Simulation summary

r²SCAN with HSE06 band edges predicts that a N substitutional on O in double perovskite YSr2SbO6 (Wyckoff position 4e (0.27, 0.7, 0.04), at the chemical potential limit most favorable to the defect) has a ΔEf(q = +1) with the Fermi energy at the VBM of 1.59 eV, a ΔEf(q = 0) with the Fermi energy at the VBM of 3.11 eV and a ΔEf(q = -1) with the Fermi energy at the VBM of 5.63 eV.

r²SCAN+rVV10 with HSE06 band edges predicts that a N substitutional on S in ordered CdSe0.75S0.25 (#31) (in the growth regime where the defect forms most readily) (remark: further charges may be stable) has a ΔEf(q = 0) with the Fermi energy at the VBM of 3.27 eV and a ΔEf(q = -1) with the Fermi energy at the VBM of 3.72 eV.

r²SCAN with HSE06 band edges gives a Sn substitutional on Ga in Ga2SiSe (#122) (in the growth regime where the defect forms most readily) a ΔEf(q = +1) with the Fermi energy at the VBM of 0.12 eV, a ΔEf(q = 0) with the Fermi energy at the VBM of 1.52 eV and a ΔEf(q = -1) with the Fermi energy at the VBM of 3.02 eV.

r²SCAN with HSE06 band edges gives N on S's site in CuPt2S4 (P2/m) (site 4o at 0.28 0.27 0.23, in the growth that favours it most) a ΔEf(q = 0) with the Fermi energy at the VBM of 4.19 eV and a ΔEf(q = -1) with the Fermi energy at the VBM of 4.22 eV.

r²SCAN with HSE06 band edges gives a Se interstitial in ordered Cd0.2Zn0.8Se (#119) (in the growth regime where the defect forms most readily) a ΔEf(q = +2) with the Fermi energy at the VBM of 1.87 eV, a ΔEf(q = +1) with the Fermi energy at the VBM of 1.36 eV, a ΔEf(q = 0) with the Fermi energy at the VBM of 1.62 eV and a ΔEf(q = -2) with the Fermi energy at the VBM of 6.79 eV.

r²SCAN with HSE06 band edges gives interstitial Ca in scheelite-type CaMoO4 (I41/a) (in the growth that favours it most) (remark: further charges may be stable) a ΔEf(q = +2) with the Fermi energy at the VBM of -3.61 eV, a ΔEf(q = +1) with the Fermi energy at the VBM of -0.16 eV and a ΔEf(q = 0) with the Fermi energy at the VBM of 3.97 eV.

r²SCAN+rVV10 with HSE06 band edges predicts that antisite Cd on the Zn sublattice in ordered Cd0.5Zn0.5Te (#156) (in the growth regime where the defect forms most readily) has a ΔEf(q = 0) with the Fermi energy at the VBM of -0.09 eV.

r²SCAN with HSE06 band edges gives an O interstitial in rhombohedral barium metatitanate (in the growth regime where the defect forms most readily) (remark: further charges may be stable) a ΔEf(q = +1) with the Fermi energy at the VBM of 2.06 eV, a ΔEf(q = 0) with the Fermi energy at the VBM of 3.02 eV, a ΔEf(q = -1) with the Fermi energy at the VBM of 6.47 eV and a ΔEf(q = -2) with the Fermi energy at the VBM of 8.55 eV.